## oxygen vacancy near the a-Al<sub>2</sub>O<sub>3</sub>/a-InGaZnO<sub>4</sub> interface, at a depth of 2.5 Å in amorphous InGaZnO<sub>4</sub> from interface 2
HISS results
remark: one site in one model; a metastable level in HSE06; a nearby site is lower; a lower state of another sort isn't counted; the same calculation in HSE06 missed its lab check
transition level above valence band of amorphous InGaZnO4 (+1/0): 1.56 eV

## V_O + S near the interface of a-SiO<sub>2</sub> on a-InGaZnO<sub>4</sub> (model 2), at a depth of 2.3 Å in amorphous InGaZnO<sub>4</sub> from interface 1
TASK results
remark: one site in one model; a metastable level in HSE06; the glass itself may hold the carrier; includes a wider rearrangement of the stack; the same calculation in HSE06 missed its lab check
transition level above valence band of amorphous InGaZnO4 (+2/+1): 1.90 eV